DFT results

formula & space group & case & theory & remark & result \\
\hline
double perovskite Ba$_{2}$MgWO$_{6}$ & - & +1.6% (001) biaxial strain, out-of-plane dimension fixed & DFT (PBEsol) & - & average nearest-neighbor distance ⟨d$_{NN}$⟩ 2.144 Å; minimum first-shell distance around W 1.936 Å; longest W bond length in the first coordination shell 1.945 Å \\
tetragonal Sr$_{2}$TiRuO$_{6}$ & I4/m, #87 & +1.6% (001) biaxial strain, out-of-plane dimension fixed & DFT (PBEsol) & doubtful & average nearest-neighbor distance ⟨d$_{NN}$⟩ 2.119 Å \\
SnSSe & - & 2D slab, in the unit cell of TiSSe & DFT (PBE) & - & average nearest-neighbor distance ⟨d$_{NN}$⟩ 2.575 Å; geometric thickness (center to center of the outermost atoms) 3.276 Å; Sn-site bond length averaged over the 6 nearest neighbours 2.592 Å \\
tetragonal ordered CsGeCl$_{1.5}$I$_{1.5}$ & P$\bar{4}$m2, #115 & in the unit cell of Cs$_{2}$Sn$_{2}$Cl$_{3}$I$_{3}$ & DFT (PBEsol) & - & average nearest-neighbor distance ⟨d$_{NN}$⟩ 3.087 Å; Ge-site bond length averaged over the 6 nearest neighbours 2.933 Å \\
monoclinic Cu$_{2}$SnS$_{3}$ & Cc, #9 & uniaxial ε_[010] = -2.4%, ε$_{⊥}$ = 0 & DFT-LDA & - & average nearest-neighbor distance ⟨d$_{NN}$⟩ 2.251 Å; minimum first-shell distance around Sn 2.384 Å; longest Sn bond length in the first coordination shell 2.484 Å \\
CsTlF2 & P4/mmm & on the lattice of CsKF2 & DFT (PBEsol) & - & average nearest-neighbor distance ⟨d$_{NN}$⟩ 2.847 Å; Tl-site bond length averaged over the 6 nearest neighbours 2.854 Å \\
orthorhombic Hf$_{3}$SiO$_{8}$ & Fmm2, #42 & in the unit cell of Hf$_{3}$TiO$_{8}$ & DFT (PBEsol) & - & average nearest-neighbor distance ⟨d$_{NN}$⟩ 1.894 Å; Si-site bond length averaged over the 4 nearest neighbours 1.682 Å \\
ordered W$_{0.5}$Mo$_{0.5}$S$_{2}$ & - & 2D slab & DFT (PBE) & - & average nearest-neighbor distance ⟨d$_{NN}$⟩ 2.414 Å; geometric thickness (center to center of the outermost atoms) 3.133 Å; cell parameter a 3.186 Å; lattice parameter b 5.519 Å; W-site bond length averaged over the 6 nearest neighbours 2.415 Å \\
tetragonal ordered AlP$_{0.75}$As$_{0.25}$ & P$\bar{4}$m2, #115 & +2.25% (001) biaxial strain, out-of-plane dimension fixed & DFT (PBE) & - & average nearest-neighbor distance ⟨d$_{NN}$⟩ 2.437 Å; minimum first-shell distance around As 2.490 Å; longest As bond length in the first coordination shell 2.490 Å \\
Mo3Ga & Pm-3n & on the lattice of V3Ga & DFT (PBEsol) & - & average nearest-neighbor distance ⟨d$_{NN}$⟩ 2.432 Å; Mo-site bond length averaged over the 14 nearest neighbours 2.745 Å \\
rhombohedral Zr$_{4}$C$_{3}$N & R$\bar{3}$m, #166 & +1.6% (10$\bar{1}$0) biaxial strain, out-of-plane dimension fixed & DFT (PBE) & - & average nearest-neighbor distance ⟨d$_{NN}$⟩ 2.331 Å; minimum first-shell distance around Zr 2.308 Å; longest Zr bond length in the first coordination shell 2.419 Å \\
trigonal Sn$_{2}$GeTe$_{3}$ & P$\bar{3}$m1, #164 & uniaxial ε_[1$\bar{1}$00] = +2.4%, ε$_{⊥}$ = 0 & DFT-LDA & - & average nearest-neighbor distance ⟨d$_{NN}$⟩ 3.037 Å; minimum first-shell distance around Te 2.965 Å; longest Te bond length in the first coordination shell 3.150 Å \\
Ge2SiN4 & Cc & +2.25% shear strain between [010] and [001] & r2SCAN meta-GGA & - & average nearest-neighbor distance ⟨d$_{NN}$⟩ 1.778 Å; minimum first-shell distance around N 1.741 Å; longest N bond length in the first coordination shell 1.877 Å \\
Hf4CN3 & Cmmm & +3% uniaxial strain along [100], other dimensions held & DFT (PBEsol) & - & average nearest-neighbor distance ⟨d$_{NN}$⟩ 2.256 Å; minimum first-shell distance around Hf 2.247 Å; longest Hf bond length in the first coordination shell 2.316 Å \\
SnPb2SiGe4 & Amm2 & +1.5% biaxial strain in the (010) plane, other dimensions held & r2SCAN meta-GGA & - & average nearest-neighbor distance ⟨d$_{NN}$⟩ 2.582 Å; minimum first-shell distance around Sn 2.643 Å; longest Sn bond length in the first coordination shell 2.683 Å \\
trigonal GaAl$_{2}$P$_{2}$Sb & P3m1, #156 & in the unit cell of GaAl$_{2}$P$_{2}$As & DFT (PBEsol) & - & average nearest-neighbor distance ⟨d$_{NN}$⟩ 2.343 Å; Sb-site bond length averaged over the 4 nearest neighbours 2.519 Å \\
orthorhombic VTiSi$_{2}$ & Pmmm, #47 & in the unit cell of HfTiSi$_{2}$ & DFT (PBE) & - & average nearest-neighbor distance ⟨d$_{NN}$⟩ 2.698 Å; V-site bond length averaged over the 12 nearest neighbours 2.848 Å \\
tetragonal Ti$_{2}$Nb$_{2}$VN$_{5}$ & I4mm, #107 & +2% (100) biaxial strain, out-of-plane dimension fixed & DFT (PBEsol) & - & average nearest-neighbor distance ⟨d$_{NN}$⟩ 2.113 Å; minimum first-shell distance around Nb 2.093 Å; longest Nb bond length in the first coordination shell 2.269 Å \\
In2TeSe & - & sheet, +2% uniaxial strain in its plane, at right angles to a shortest lattice vector, other dimensions held & DFT (PBEsol) & - & average nearest-neighbor distance ⟨d$_{NN}$⟩ 2.738 Å; geometric thickness (center to center of the outermost atoms) 5.390 Å; minimum first-shell distance around Te 2.811 Å; longest Te bond length in the first coordination shell 2.817 Å \\
tetragonal Na$_{5}$FBr$_{4}$ & I4/mmm, #139 & in the unit cell of Ag$_{5}$FBr$_{4}$ & DFT (PBEsol) & - & average nearest-neighbor distance ⟨d$_{NN}$⟩ 2.537 Å; mean first-shell distance at the Na site 2.715 Å \\
tetragonal YAg$_{2}$GaH$_{8}$ & I$\bar{4}$, #82 & in the unit cell of YAg$_{2}$AlH$_{8}$ & DFT (PBEsol) & doubtful & average nearest-neighbor distance ⟨d$_{NN}$⟩ 1.804 Å; Ga-site bond length averaged over the 4 nearest neighbours 1.667 Å \\
rhombohedral Cd$_{7}$S$_{5}$Se$_{2}$ & R3m, #160 & -4.5% (0001) biaxial strain, out-of-plane dimension fixed & DFT (PBE) & - & average nearest-neighbor distance ⟨d$_{NN}$⟩ 2.517 Å; minimum first-shell distance around Cd 2.491 Å; longest Cd bond length in the first coordination shell 2.602 Å \\
rhombohedral ZrSiC$_{2}$ & R3m, #160 & in the unit cell of TiSiC$_{2}$ & DFT (PBEsol) & - & average nearest-neighbor distance ⟨d$_{NN}$⟩ 1.889 Å; Zr-site bond length averaged over the 4 nearest neighbours 2.062 Å \\
orthorhombic FeCoNi$_{2}$ & Pmma, #51 & +1.6% (001) biaxial strain, out-of-plane dimension fixed & DFT (PBEsol) & - & average nearest-neighbor distance ⟨d$_{NN}$⟩ 2.462 Å; minimum first-shell distance around Co 2.468 Å; longest Co bond length in the first coordination shell 2.499 Å \\